DFT results

Crystal  System  Theory  Remark  Result
reaction Rh(acac)(cod)* → Rh(cod)* + acac* on Rh(111) precovered with 0.6 acac per nm²  1.57 nm² cell, acac: acetylacetonate, cod: 1,5-cyclooctadiene  harmonic transition-state theory on r2SCAN+rVV10//rev-vdW-DF2  the same calculation in rev-vdW-DF2 missed its lab check on clean surfaces' barriers; DFT didn't follow the whole path; the slab's lower magnetic state isn't used; may be too fast, as any rise to the separated fragments isn't counted  log10 of the forward rate constant in s⁻¹ at 200 °C 9.1; log10 of the forward rate constant in s⁻¹ at 300 °C 9.9; log10 of the forward rate constant in s⁻¹ at 400 °C 10.5; log10 of the reactive sticking coefficient at 300 °C, neglecting site blocking by the layer 0.0
surface reaction HCOOH_ads → CHOH_ads + O_ads on Mo(110) with 10.7 × 10¹⁴ cm⁻² of preadsorbed O  surface cell area 1.12 nm²  harmonic transition-state theory on RPBE//rev-vdW-DF2  the layer rearranges into a lower form than its reference; the layer has a lower arrangement that the search missed; the barrier may be far too high, as the path may not begin at the reactant's lowest pose; counts from the reactant's rearranged layer; the top may be too high, as its layer is in a higher form than the reactant's  log10 of the forward rate constant in s⁻¹ at 200 °C -2.3; log10 of the forward rate constant in s⁻¹ at 300 °C 0.2; log10 of the forward rate constant in s⁻¹ at 400 °C 2.1
dissociation of adsorbed CH$_2$C into CHC* and H* on Si-terminated C54 TiSi$_2$(111)  -  harmonic transition-state theory on optB88-vdW//rev-vdW-DF2  the same calculation in rev-vdW-DF2 missed its lab check on barriers  log10 of the forward rate constant in s⁻¹ at 200 °C 2.7; log10 of the forward rate constant in s⁻¹ at 300 °C 4.5; log10 of the forward rate constant in s⁻¹ at 400 °C 5.8; log₁₀(k_−1/s⁻¹), reverse step, per site with θ = 1 for each reacting adsorbate, T = 300 °C 6.7
the reaction Ni(EtCp)2* + H* → Ni(EtCp)* + EtCpH* on Ni-terminated δ-Ni2Si(100) (axes b < a < c)  EtCpH: 1-ethylcyclopentadiene  harmonic transition-state theory on RPBE//rev-vdW-DF2  the path may rise further; only an estimate, as no saddle converged  log₁₀(k$_1$/s⁻¹), forward step, per site with θ = 1 for each adsorbed reactant, T = 200 °C -0.3; log₁₀(k$_1$/s⁻¹), forward step, per site with θ = 1 for each adsorbed reactant, T = 300 °C 1.9; log₁₀(k$_1$/s⁻¹), forward step, per site with θ = 1 for each adsorbed reactant, T = 400 °C 3.5; log₁₀(k_−1/s⁻¹), reverse step, per site with θ = 1 for each reacting adsorbate, T = 300 °C -13.4
the reaction Ti(NH3)Br* → Ti(NH2)Br* + H* on N/Ti-terminated TiN(100)  -  harmonic transition-state theory on r2SCAN+rVV10//rev-vdW-DF2  the same calculation in rev-vdW-DF2 missed its lab check on barriers  log10 of the forward rate constant in s⁻¹ at 200 °C 7.8; log10 of the forward rate constant in s⁻¹ at 300 °C 8.5; log10 of the forward rate constant in s⁻¹ at 400 °C 9.0; log₁₀(k_−1/s⁻¹), reverse step, per site with θ = 1 for each reacting adsorbate, T = 300 °C -0.6
acac* + H$_2$O* → Hacac* + OH* on Ni(111)  Hacac: acetylacetone (enol), acac: acetylacetonate  harmonic transition-state theory on optB88-vdW//rev-vdW-DF2  the same calculation in rev-vdW-DF2 missed its lab check on barriers  log₁₀(k$_1$/s⁻¹), forward step, per site with θ = 1 for each adsorbed reactant, T = 200 °C 10.7; log₁₀(k$_1$/s⁻¹), forward step, per site with θ = 1 for each adsorbed reactant, T = 300 °C 10.8; log₁₀(k$_1$/s⁻¹), forward step, per site with θ = 1 for each adsorbed reactant, T = 400 °C 10.9; log₁₀(k_−1/s⁻¹), reverse step, per site with θ = 1 for each reacting adsorbate, T = 300 °C 12.1
SiH$_2$N(C(CH$_3$)(NCH(CH$_3$)$_2$))(CH(CH$_3$)$_2$)* → iPr-amd* + SiH$_2$* on the Co/Si-terminated CoSi$_2$(110) surface  iPr-amd: N,N'-diisopropylacetamidinate  harmonic transition-state theory on optB88-vdW//rev-vdW-DF2  the same calculation in rev-vdW-DF2 missed its lab check on barriers; the barrier may be too low, as DFT didn't follow the whole path  log10 of the forward rate constant in s⁻¹ at 200 °C 7.9; log10 of the forward rate constant in s⁻¹ at 300 °C 8.9; log10 of the forward rate constant in s⁻¹ at 400 °C 9.5; log₁₀(k_−1/s⁻¹), reverse step, per site with θ = 1 for each reacting adsorbate, T = 300 °C 6.5
the reaction CHC* → C2* + H* on Ru(0001)  -  harmonic transition-state theory on RPBE//rev-vdW-DF2  -  log10 of the forward rate constant in s⁻¹ at 200 °C 0.0; log10 of the forward rate constant in s⁻¹ at 300 °C 2.4; log10 of the forward rate constant in s⁻¹ at 400 °C 4.0; log₁₀(k_−1/s⁻¹), reverse step, per site with θ = 1 for each reacting adsorbate, T = 300 °C 6.3
CHCHCHO(ads) → CHCHCH(ads) + O(ads) on the Cu(111) surface  -  harmonic transition-state theory on optB88-vdW//rev-vdW-DF2  the same calculation in rev-vdW-DF2 missed its lab check on barriers  log10 of the forward rate constant in s⁻¹ at 200 °C -3.7; log10 of the forward rate constant in s⁻¹ at 300 °C -0.9; log10 of the forward rate constant in s⁻¹ at 400 °C 1.1; log₁₀(k_−1/s⁻¹), reverse step, per site with θ = 1 for each reacting adsorbate, T = 300 °C 5.8
surface reaction PtF$_6$* → PtF$_5$* + F* on the Si-terminated PtSi(011) surface (axes b < a < c)  -  harmonic transition-state theory on r2SCAN+rVV10//rev-vdW-DF2  the same calculation in rev-vdW-DF2 missed its lab check on barriers; it probably has a faster way to split; further bonds break past the saddle  log10 of the forward rate constant in s⁻¹ at 200 °C 12.4; log10 of the forward rate constant in s⁻¹ at 300 °C 12.5; log10 of the forward rate constant in s⁻¹ at 400 °C 12.6; log₁₀(k_−1/s⁻¹), reverse step, per site with θ = 1 for each reacting adsorbate, T = 300 °C -11.3; log10 of the reactive sticking coefficient at 300 °C 0.0
surface reaction SiHCl* → SiH* + Cl* on the Si-terminated IrSi(011) surface (axes b < a < c)  -  harmonic transition-state theory on rev-vdW-DF2  this method missed its lab check on barriers; no saddle, as the path falls straight to the products  log10 of the forward rate constant in s⁻¹ at 200 °C 9.7; log10 of the forward rate constant in s⁻¹ at 300 °C 10.2; log10 of the forward rate constant in s⁻¹ at 400 °C 10.6; log₁₀(k_−1/s⁻¹), reverse step, per site with θ = 1 for each reacting adsorbate, T = 300 °C 10.0
SiH$_2$F(a) → SiHF(a) + H(a) on the Si-terminated (111) face of NiSi$_2$  -  harmonic transition-state theory on rev-vdW-DF2  this method missed its lab check on barriers  log10 of the forward rate constant in s⁻¹ at 200 °C 5.4; log10 of the forward rate constant in s⁻¹ at 300 °C 6.5; log10 of the forward rate constant in s⁻¹ at 400 °C 7.3; log₁₀(k_−1/s⁻¹), reverse step, per site with θ = 1 for each reacting adsorbate, T = 300 °C 7.3
elementary step CCCC_ad → 2 C2_ad on Si-terminated TaSi$_2$(10$\bar{1}$2)  -  harmonic transition-state theory on RPBE//rev-vdW-DF2  -  log10 of the forward rate constant in s⁻¹ at 200 °C -1.6; log10 of the forward rate constant in s⁻¹ at 300 °C 1.1; log10 of the forward rate constant in s⁻¹ at 400 °C 2.9; log₁₀(k_−1/s⁻¹), reverse step, per site with θ = 1 for each reacting adsorbate, T = 300 °C 7.4
reaction Mo((CH3)3CNH)N* → MoN* + (CH3)3CNH* on Mo/N-terminated β-Mo2N(001)  -  harmonic transition-state theory on RPBE//rev-vdW-DF2  no saddle, as the path falls straight to the products  log10 of the forward rate constant in s⁻¹ at 200 °C -1.2; log10 of the forward rate constant in s⁻¹ at 300 °C 1.1; log10 of the forward rate constant in s⁻¹ at 400 °C 2.7; log₁₀(k_−1/s⁻¹), reverse step, per site with θ = 1 for each reacting adsorbate, T = 300 °C 10.1
the reaction SiICH2CHCH2* → SiCH2CHCH2* + I* on Si-terminated MnP-type RhSi(011) (axes b < a < c)  -  harmonic transition-state theory on r2SCAN+rVV10//rev-vdW-DF2  the same calculation in rev-vdW-DF2 missed its lab check on barriers  log10 of the forward rate constant in s⁻¹ at 200 °C 9.7; log10 of the forward rate constant in s⁻¹ at 300 °C 10.2; log10 of the forward rate constant in s⁻¹ at 400 °C 10.6; log₁₀(k_−1/s⁻¹), reverse step, per site with θ = 1 for each reacting adsorbate, T = 300 °C 9.1
surface reaction CpAl(CH$_3$CH(CH$_2$)CH$_3$)2(ads) → Al(CH$_3$CH(CH$_2$)CH$_3$)2(ads) + Cp(ads) on Al/Rh-terminated RhAl(110)  -  harmonic transition-state theory on rev-vdW-DF2  this method missed its lab check on barriers; no saddle was found on the path  log10 of the forward rate constant in s⁻¹ at 200 °C 12.9; log10 of the forward rate constant in s⁻¹ at 300 °C 13.0; log10 of the forward rate constant in s⁻¹ at 400 °C 13.0; log₁₀(k_−1/s⁻¹), reverse step, per site with θ = 1 for each reacting adsorbate, T = 300 °C 9.2; log10 of the reactive sticking coefficient at 300 °C 0.0
the reaction Ru(EtCp)2* → Ru(cyclo[C(CHCH3)CHCHCHCH])(EtCp)* + H* on Ru/Si-terminated CsCl-type RuSi(110)  -  harmonic transition-state theory on r2SCAN+rVV10//rev-vdW-DF2  the same calculation in rev-vdW-DF2 missed its lab check on barriers  log10 of the forward rate constant in s⁻¹ at 200 °C 4.5; log10 of the forward rate constant in s⁻¹ at 300 °C 5.8; log10 of the forward rate constant in s⁻¹ at 400 °C 6.8; log₁₀(k_−1/s⁻¹), reverse step, per site with θ = 1 for each reacting adsorbate, T = 300 °C 7.0; log10 of the reactive sticking coefficient at 300 °C -2.7
the reaction cod* + O* → cyclo[CCH2CH2CHCHCH2CH2CH]* + OH* on Ir(211)  cod: 1,5-cyclooctadiene  harmonic transition-state theory on rev-vdW-DF2  this method missed its lab check on barriers  log₁₀(k$_1$/s⁻¹), forward step, per site with θ = 1 for each adsorbed reactant, T = 200 °C -2.3; log₁₀(k$_1$/s⁻¹), forward step, per site with θ = 1 for each adsorbed reactant, T = 300 °C 0.4; log₁₀(k$_1$/s⁻¹), forward step, per site with θ = 1 for each adsorbed reactant, T = 400 °C 2.3; log₁₀(k_−1/s⁻¹), reverse step, per site with θ = 1 for each reacting adsorbate, T = 300 °C -1.3
dissociation of adsorbed CH$_2$ into adsorbed CH and an adsorbed H atom on Al-terminated γ-TiAl(110)  -  harmonic transition-state theory on RPBE//rev-vdW-DF2  -  log10 of the forward rate constant in s⁻¹ at 200 °C 9.0; log10 of the forward rate constant in s⁻¹ at 300 °C 9.7; log10 of the forward rate constant in s⁻¹ at 400 °C 10.3; log₁₀(k_−1/s⁻¹), reverse step, per site with θ = 1 for each reacting adsorbate, T = 300 °C 6.3
dissociation of adsorbed CH$_3$ into adsorbed CH$_2$ and H on Ni/Si-terminated NiSi(010) (b < a < c setting)  -  harmonic transition-state theory on r2SCAN+rVV10//rev-vdW-DF2  the same calculation in rev-vdW-DF2 missed its lab check on barriers  log10 of the forward rate constant in s⁻¹ at 200 °C -2.6; log10 of the forward rate constant in s⁻¹ at 300 °C 0.0; log10 of the forward rate constant in s⁻¹ at 400 °C 1.9; log₁₀(k_−1/s⁻¹), reverse step, per site with θ = 1 for each reacting adsorbate, T = 300 °C -1.3
MoO$_2$I(a) → MoO$_2$(a) + I(a) on the Si-terminated (110) face of Mo$_3$Si  -  harmonic transition-state theory on r2SCAN+rVV10//rev-vdW-DF2  the same calculation in rev-vdW-DF2 missed its lab check on barriers; the saddle is mainly another motion than the bond's breaking  log10 of the forward rate constant in s⁻¹ at 200 °C 7.8; log10 of the forward rate constant in s⁻¹ at 300 °C 8.7; log10 of the forward rate constant in s⁻¹ at 400 °C 9.4; log₁₀(k_−1/s⁻¹), reverse step, per site with θ = 1 for each reacting adsorbate, T = 300 °C 9.0
scission of surface-bound Hf(NH$_2$)Cl$_4$ into surface-bound HfCl$_4$ and NH$_2$ on the Hf/N termination of HfN(100)  -  harmonic transition-state theory on r2SCAN+rVV10//rev-vdW-DF2  the same calculation in rev-vdW-DF2 missed its lab check on barriers; the program warned about an electronic state  log10 of the forward rate constant in s⁻¹ at 200 °C 0.5; log10 of the forward rate constant in s⁻¹ at 300 °C 2.6; log10 of the forward rate constant in s⁻¹ at 400 °C 4.1; log₁₀(k_−1/s⁻¹), reverse step, per site with θ = 1 for each reacting adsorbate, T = 300 °C 4.8
scission of surface-bound SiCl$_2$SiCl$_3$ into surface-bound SiCl$_3$ and SiCl$_2$ on the Co/Si termination of CoSi(100)  -  harmonic transition-state theory on optB88-vdW//rev-vdW-DF2  the same calculation in rev-vdW-DF2 missed its lab check on barriers; an adsorbate has partly split; the saddle has no imaginary mode on a rigid slab; the barrier may be far too high, as the path may not begin at the reactant's lowest pose  log10 of the forward rate constant in s⁻¹ at 200 °C 9.8; log10 of the forward rate constant in s⁻¹ at 300 °C 10.4; log10 of the forward rate constant in s⁻¹ at 400 °C 10.8
CH$_3$NCH$_2$(a) → CH$_3$NCH(a) + H(a) on the Al-terminated (100) face of RuAl  -  harmonic transition-state theory on RPBE//rev-vdW-DF2  -  log10 of the forward rate constant in s⁻¹ at 200 °C 9.9; log10 of the forward rate constant in s⁻¹ at 300 °C 10.5; log10 of the forward rate constant in s⁻¹ at 400 °C 11.0; log₁₀(k_−1/s⁻¹), reverse step, per site with θ = 1 for each reacting adsorbate, T = 300 °C 8.9; log10 of the reactive sticking coefficient at 300 °C -0.2